Computed values

Calculations on an added Pd atom in a-Ru₃₇Ta₃₇N₂₆ (relaxed from the largest voids, site-averaged) with RPBE on r2SCAN geometries (remark: not checked against measurements; a learned potential made the glass) yield a solution energy (against bulk Pd) of 0.81 eV.
With PBEsol on rescaled r2SCAN geometries, we obtain for the P interstitial in TaC (tantalum monocarbide) (space group Fm3̄m) (most stable site: P substituting for C with the C atom pushed out, P with 1 C neighbours, C atoms relaxed off their lattice sites, PH₃ as P source, H₂ released) (remark: not checked against measurements; the small cell strains the interstitial, raising its energy) a solution energy (without zero-point energy) of 6.90 eV and a solution energy (with zero-point energy from r2SCAN) of 6.75 eV.
Calculations on Cd on N's site in V2N (space group P-31m) (the lowest of the inequivalent sites, rich limits set by the pure elements or spontaneous vacancies, ignoring other compounds) with PBEsol on r2SCAN geometries (remark: not checked against measurements) yield a solution energy (V-rich, Cd from bulk Cd) of 6.37 eV and a solution energy (N-rich, Cd from bulk Cd) of 9.74 eV.
Calculations on an added Ru atom in a-MgAl₂O₄ (charge +2, Fermi level at the gap centre, ⟨lowest-energy site⟩ averaged over the simulation cells) with PBEsol on r2SCAN geometries (remark: not checked against measurements; a learned potential made the glass) yield a solution energy (against bulk Ru) of 4.24 eV and a solution energy (against a free Ru atom) of -3.53 eV.
Calculations on Zr on Si's site in IrSi (space group Pnma) with RPBE on r2SCAN geometries (remark: not checked against measurements) yield a solution energy (against bulk Zr and bulk Si) of 0.78 eV.
With PBEsol on r2SCAN geometries, we obtain for an added Pt atom in a-W₃₉Si₂₃N₃₈ (relaxed from the largest voids, site-averaged) (remark: not checked against measurements; a learned potential made the glass) a solution energy (against bulk Pt) of -0.06 eV.
With HSE06 on r2SCAN geometries, we obtain for an excess Ag atom dissolved in fluorosilicate glass (SiOF) at 7% F (charge +1, Fermi level at the gap centre, ⟨lowest-energy site⟩ averaged over the simulation cells) (remark: not checked against measurements; the glass is a bond-switching model) a solution energy (against a free Ag atom) of -1.05 eV.
With r2SCAN+rVV10, we obtain for one He atom in glassy GeSe₂ (site of lowest insertion energy in one supercell, nearest atom of the unperturbed glass 3.69 Å from its center, tightest contact He–Se 3.70 Å) (remark: not checked against measurements; a learned potential made the glass) a solution energy (from the free gas, negative if bound) of -0.03 eV and a zero-point correction to the solution energy of 0.01 eV.
Calculations on an added Rh atom in a-GeO₂ (for q = 0, averaged over cells with only the lowest-energy site of each counted) with r2SCAN (remark: not checked against measurements; a learned potential made the glass) yield a solution energy (against bulk Rh) of 2.11 eV and a solution energy (against a free Rh atom) of -3.29 eV.
Calculations on Fe on Ru's site in RuTi (space group Pm-3m) (rich limits set by the pure elements or spontaneous vacancies, ignoring other compounds) with r2SCAN (remark: not checked against measurements) yield a solution energy (Ru-rich, Fe from bulk Fe) of 1.36 eV and a solution energy (Ti-rich, Fe from bulk Fe) of -0.34 eV.
Calculations on a Mg substitutional on Nb in Nb₂N (diniobium nitride) (space group P3̄1m) (chemical-potential range limited by precipitation of the pure elements or by vacancies forming spontaneously, without other compounds as competing phases) with optB86b-vdW on r2SCAN geometries (remark: not checked against measurements) yield a solution energy (Nb-rich, Mg from bulk Mg) of 1.21 eV and a solution energy (N-rich, Mg from bulk Mg) of -0.37 eV.
Calculations on an In substitutional on Si in TaSi₂ (tantalum disilicide) (space group P6₂22) with RPBE on r2SCAN geometries (remark: not checked against measurements) yield a solution energy (against bulk In and bulk Si) of 2.01 eV.
Calculations on an added Pt atom in a-HfO₂ (for q = 0, averaged over cells with only the lowest-energy site of each counted) with DD-PBE0 on r2SCAN geometries (remark: not checked against measurements; a learned potential made the glass; the glass settled further in some cells) yield a solution energy (against a free Pt atom) of -2.78 eV.
With optB86b-vdW on r2SCAN geometries, we obtain for La on Ti's site in Ti (space group P63/mmc) (remark: not checked against measurements) a solution energy (against bulk La) of 1.62 eV.
Calculations on interstitial Nb in Pd2Si (space group P-62m) with optB86b-vdW on r2SCAN geometries (remark: not checked against measurements; a lower, disordered structure isn't counted) yield a solution energy (against bulk Nb) of 1.39 eV.
With r2SCAN, we obtain for an Y substitutional on Ir in IrO₂ (iridium dioxide) (space group P4₂/mnm) (chemical-potential range limited by precipitation of the pure elements or by vacancies forming spontaneously, without other compounds as competing phases) (remark: not checked against measurements) a solution energy (Ir-rich, Y from bulk Y) of -5.71 eV and a solution energy (O-rich, Y from bulk Y) of -8.57 eV.
Calculations on Bi on Ti's site in Ti2CN (space group I41/amd) (an ordered alloy) with r2SCAN (remark: not checked against measurements) yield a solution energy (against bulk Bi and bulk Ti) of 9.65 eV.
Calculations on a W substitutional on Si in RuSi (ruthenium monosilicide) (space group Pm3̄m) (chemical-potential range limited by precipitation of the pure elements or by vacancies forming spontaneously, without other compounds as competing phases) with PBEsol on r2SCAN geometries (remark: not checked against measurements; may not be converged with the cell's size) yield a solution energy (Ru-rich, W from bulk W) of 2.12 eV and a solution energy (Si-rich, W from bulk W) of 3.04 eV.
Calculations on a Be substitutional on C in MoC (molybdenum monocarbide) (space group P6̄m2) with RPBE on r2SCAN geometries (remark: not checked against measurements) yield a solution energy (against bulk Be and diamond) of 2.93 eV.
Calculations on an extra Be atom in organosilicate glass (SiCOH), CH₂ bridge fraction 25% (for q = 0, averaged over cells with only the lowest-energy site of each counted) with PBEsol on r2SCAN geometries (remark: not checked against measurements; the glass is a bond-switching model) yield a solution energy (against bulk Be) of 1.00 eV and a solution energy (against a free Be atom) of -2.98 eV.
Calculations on an added Ba atom in a-La₂O₃ (charge +2, Fermi level at the gap centre, ⟨lowest-energy site⟩ averaged over the simulation cells) with HSE06 on r2SCAN geometries (remark: not checked against measurements; a learned potential made the glass; the glass settled further in some cells) yield a solution energy (against a free Ba atom) of -4.66 eV.
With r2SCAN, we obtain for a Fe substitutional on Si in TiSi (titanium monosilicide) (space group Pnma) (remark: not checked against measurements) a solution energy (against bulk Fe and bulk Si) of 1.79 eV.
Calculations on an added Au atom in a-Si₃N₄ (charge +2, Fermi level at the gap centre, ⟨lowest-energy site⟩ averaged over the simulation cells) with PBEsol on r2SCAN geometries (remark: not checked against measurements; a learned potential made the glass; charge or spin leaves the guest in some cells; the guest binds to a flaw of the glass in some cells) yield a solution energy (against bulk Au) of 3.80 eV and a solution energy (against a free Au atom) of 0.07 eV.
With r2SCAN on r2SCAN+rVV10 geometries, we obtain for one Kr atom in glassy HfAl₂O₅ (site of lowest insertion energy in one supercell, nearest atom of the unperturbed glass 2.19 Å from its center, tightest contact Kr–O 2.75 Å) (remark: not checked against measurements; a learned potential made the glass) a solution energy (from the free gas, negative if bound) of 2.01 eV.